First-principles data

[r²SCAN+rVV10] Cl₂PZr₂ in P6₃/mmc: spin polarisation of the current, negative for the minority spin = -32 %, root-mean-square Fermi velocity = 3.92 10⁵ m/s, lowest plasma frequency of any direction = 0.48 eV, resistivity times mean free path = 27.0 10⁻¹⁶ Ω m², resistivity times mean free path, along the best axis = 18.2 10⁻¹⁶ Ω m², resistivity times mean free path, along the worst axis = 665.7 10⁻¹⁶ Ω m²
[r²SCAN+rVV10] KSrNi4As4 in Cmmm: spin polarisation of the current, negative for the minority spin = 0.0 %, root-mean-square Fermi velocity = 4.51 10⁵ m/s, lowest plasma frequency of any direction = 2.33 eV, resistivity times mean free path = 14.1 10⁻¹⁶ Ω m², resistivity times mean free path, along the best axis = 10.5 10⁻¹⁶ Ω m², resistivity times mean free path, along the worst axis = 34.3 10⁻¹⁶ Ω m²
[r2SCAN meta-GGA] GeSrZn in P6₃/mmc: spin polarisation of the current, negative for the minority spin = 0.0 %
[DFT (PBEsol)] LaCdGa in P63mc: spin polarisation of the current, negative for the minority spin = 0.0 %